Computed values

crystal	case	functional	remark	E_t − E_v (+2/+1), 4H-SiC [eV]
O vacancy with added NH near the interface of SiO2 on the polar faces of 4H-SiC	0.7 Å into the a-SiO2 from interface 2, (000-1) C face of 4H-SiC in contact with SiO2	DFT (r2SCAN)	one site in one model; one charge is only metastable; the passivant doesn't stay bonded at the defect; the same calculation in HSE06 missed its lab check	-1.85